Calculated properties

[r2SCAN's harmonic phonons] Sr2YBiO6 (P21/c): fixed-lattice zero-point renormalisation (ZPR) of the bandgap using r2SCAN phonons = -513 meV, fixed-cell band-gap renormalisation at 300 K using r2SCAN phonons = -652 meV